{"formula": "trigonal Ta₂NbC₃", "sg": "P-3m1, #164", "xc": "DFT (PBE)", "electronic density of states at the Fermi level N(E_F) [states/eV per atom]": 0.288}
{"formula": "trigonal TaMo₂", "sg": "P-3m1, #164", "xc": "DFT (PBE)", "DOS near E_F (about ±0.2 eV) [states/eV per atom]": 0.504, "⟨v_F⟩ [10⁵ m/s]": 7.611}